Computed values

HfSiO4 (I41/amd), P on Si's site next to interstitial H, charge -1, spin 1/2, about C1 symmetry by r2SCAN on HSE06 geometries (remark: this charge is never the stable one) => total spin population on the H atoms 0.08 electrons, total spin population on the Hf atoms 0.08 electrons, total spin population on the O atoms 0.37 electrons, total spin population on the P atoms 0.44 electrons, total spin population on the Si atoms 0.03 electrons